{"formula": "amorphous Ga-Zn oxide (Ga:Zn = 1:2)", "case": "O atom (bonded to 2 Ga and 2 Zn; 3.10 Å from the defect) at interstitial H (charge -1; as a hydroxyl; nearest metals Zn at 2.5 Å, Zn at 2.6 Å, Ga at 2.7 Å, Zn at 2.7 Å and Ga at 2.7 Å)", "xc": "LAK on r2SCAN geometries", "remark": "such values missed their lab check; a learned potential made the glass; metals trap two of the electrons, and in HSE06 such forms are almost never as stable as charge +1; includes a lasting rearrangement of the glass", "¹⁷O NMR quadrupolar coupling parameter C_Q [MHz]": 3.93}